La₂MgPdO₆ (#148) by DFT (r2SCAN) → gravimetric heat capacity at constant volume (298 K) 0.391 J/(g K)